Computed values

a-B68N5H27 (at.%, density 1.439 g/cm³) / r2SCAN+rVV10 (remark: a learned potential made the glass; this method failed its lab check; its conductivities tend to be low) / κAF(100 K) 0.222 W/mK / κAF(150 K) 0.328 W/mK / κAF(200 K) 0.421 W/mK / κAF(250 K) 0.499 W/mK / κAF(400 K) 0.651 W/mK / κAF(500 K) 0.706 W/mK
a-Ge36Si14Se50 / r2SCAN+rVV10 (remark: a learned potential made the glass; this method failed its lab check; its conductivities tend to be low) / κAF(600 K) 0.189 W/mK
amorphous Ge23Sb23Se54 / r2SCAN+rVV10 (remark: a learned potential made the glass; this method failed its lab check; its conductivities tend to be low) / κAF(100 K) 0.145 W/mK / κAF(150 K) 0.154 W/mK / κAF(200 K) 0.157 W/mK / κAF(250 K) 0.159 W/mK / κAF(400 K) 0.161 W/mK / κAF(500 K) 0.161 W/mK
a-(HfO2)0.59(Ta2O5)0.139(MgO)0.205(Al2O3)0.066 / r2SCAN+rVV10 (remark: a learned potential made the glass; this method failed its lab check; its conductivities tend to be low) / κAF(100 K) 0.375 W/mK / κAF(150 K) 0.528 W/mK / κAF(200 K) 0.647 W/mK / κAF(250 K) 0.735 W/mK / κAF(400 K) 0.881 W/mK / κAF(500 K) 0.927 W/mK
a-Ge21As49Te20S10 / r2SCAN+rVV10 (remark: a learned potential made the glass; this method failed its lab check; its conductivities tend to be low) / κAF(100 K) 0.143 W/mK / κAF(150 K) 0.152 W/mK / κAF(200 K) 0.156 W/mK / κAF(250 K) 0.158 W/mK / κAF(400 K) 0.160 W/mK / κAF(500 K) 0.160 W/mK
a-Sb57Te43 / r2SCAN+rVV10 (remark: a learned potential made the glass; this method failed its lab check; its conductivities tend to be low) / κAF(100 K) 0.158 W/mK / κAF(150 K) 0.164 W/mK / κAF(200 K) 0.167 W/mK / κAF(250 K) 0.168 W/mK / κAF(400 K) 0.169 W/mK / κAF(500 K) 0.170 W/mK
a-As15Se85 / r2SCAN+rVV10 (remark: a learned potential made the glass; this method failed its lab check; its conductivities tend to be low) / κAF(100 K) 0.123 W/mK / κAF(150 K) 0.129 W/mK / κAF(200 K) 0.131 W/mK / κAF(250 K) 0.133 W/mK / κAF(400 K) 0.134 W/mK / κAF(500 K) 0.135 W/mK
amorphous Hf56La27Si17 oxynitride with 34% N / r2SCAN+rVV10 (remark: a learned potential made the glass; this method failed its lab check; its conductivities tend to be low) / κAF(100 K) 0.369 W/mK / κAF(150 K) 0.494 W/mK / κAF(200 K) 0.588 W/mK / κAF(250 K) 0.656 W/mK / κAF(400 K) 0.766 W/mK / κAF(500 K) 0.801 W/mK